Crystal; Space group; System; Functional; Result
orthorhombic nickel monogermanide; Pnma; -; MACE-MPA-0 (machine-learned potential); lowest q = 0 optical phonon frequency ν_opt (minus sign if imaginary) 96.02 cm⁻¹
PbGe₈Si₃; P3m1; pressurized to 4 GPa; vdW-DF2; lowest q = 0 optical phonon frequency ν_opt (minus sign if imaginary) 26.70 cm⁻¹
InGa₂Al₃Sb₆; P3m1; pressurized to 4 GPa; HSE06; lowest q = 0 optical phonon frequency ν_opt (minus sign if imaginary) 28.51 cm⁻¹
SnGe4Si; Imm2; -; r2SCAN; lowest q = 0 optical phonon frequency ν_opt (minus sign if imaginary) 64.73 cm⁻¹
ZrSi2-type hafnium disilicide; -; under biaxial strain of +1.5% in the (010) plane; HSE06; lowest q = 0 optical phonon frequency ν_opt (minus sign if imaginary) 103.9 cm⁻¹
ordered AlP₀.₅Sb₀.₅; R3m; uniaxial [0001] strain of +0.75%; MACE-MPA-0 (machine-learned potential); lowest q = 0 optical phonon frequency ν_opt (minus sign if imaginary) 48.40 cm⁻¹
ZrPd3; Pm-3m; -; optB88-vdW; lowest q = 0 optical phonon frequency ν_opt (minus sign if imaginary) 131.1 cm⁻¹
TiMo₃S₄Te₄; P3m1; uniaxial [112̄0] strain of +1%; rVV10; lowest q = 0 optical phonon frequency ν_opt (minus sign if imaginary) 13.97 cm⁻¹
CsKNaSb; P-3m1; -3% uniaxial strain along [11-20]; r2SCAN; lowest q = 0 optical phonon frequency ν_opt (minus sign if imaginary) 35.08 cm⁻¹
HfPtPdAg; I4̄m2; -; r2SCAN; lowest q = 0 optical phonon frequency ν_opt (minus sign if imaginary) 111.2 cm⁻¹
TiHfIr2; P4/mmm; -; SevenNet-l3i5 (machine-learned potential); lowest q = 0 optical phonon frequency ν_opt (minus sign if imaginary) -46.04 cm⁻¹
Ir₄Cd₄AlB; C2/m; lattice fixed to that of Ir₄In₄AlB; PET-OMAD-S (machine-learned potential); lowest q = 0 optical phonon frequency ν_opt (minus sign if imaginary) 59.69 cm⁻¹
SiO₂ (silicon(IV) oxide); Ibam; -; r2SCAN; lowest q = 0 optical phonon frequency ν_opt (minus sign if imaginary) -45.39 cm⁻¹
antiperovskite Sr3SnO; Pm-3m; +2.4% biaxial strain in the (001) plane, other dimensions held; MACE-MPA-0 (machine-learned potential); lowest q = 0 optical phonon frequency ν_opt (minus sign if imaginary) 65.05 cm⁻¹
InZr₂Ti; P4/mmm; -; PET-MAD-S 1.6 (machine-learned potential); lowest q = 0 optical phonon frequency ν_opt (minus sign if imaginary) 92.79 cm⁻¹
Sc3Bi2; R-3m; -; HSE06; lowest q = 0 optical phonon frequency ν_opt (minus sign if imaginary) -25.98 cm⁻¹
ordered Sn₀.₅Ge₀.₂Si₀.₃; Imm2; under biaxial strain of -1.6% in the (100) plane; r2SCAN; lowest q = 0 optical phonon frequency ν_opt (minus sign if imaginary) 31.53 cm⁻¹
Nb₂Ni₃Co; R3̄m; pressurized to 7.5 GPa; r2SCAN; lowest q = 0 optical phonon frequency ν_opt (minus sign if imaginary) 22.83 cm⁻¹
Cu3PS4; Pmn21; -1.5% biaxial strain in the (010) plane; PBEsol; lowest q = 0 optical phonon frequency ν_opt (minus sign if imaginary) 65.46 cm⁻¹
Hf₂TaN; Cmmm; -; MACE-MPA-0 (machine-learned potential); lowest q = 0 optical phonon frequency ν_opt (minus sign if imaginary) 55.51 cm⁻¹
Ta₂RuNi; P4/mmm; -; r2SCAN; lowest q = 0 optical phonon frequency ν_opt (minus sign if imaginary) 95.66 cm⁻¹
RaCaPd₂O₆; P3m1; -; r2SCAN+D3(BJ); "lowest q = 0 optical phonon frequency ν_opt (minus sign if imaginary) -107.4 cm⁻¹; ε∞ (isotropic average) 5.210; zero-frequency electronic refractive index (directional average) 2.283"
Heusler FeCo2Ge; Fm-3m; -; HISS; lowest q = 0 optical phonon frequency ν_opt (minus sign if imaginary) 195.1 cm⁻¹
GeSi₃C₃Sn; R3m; -; PBEsol; lowest q = 0 optical phonon frequency ν_opt (minus sign if imaginary) 75.26 cm⁻¹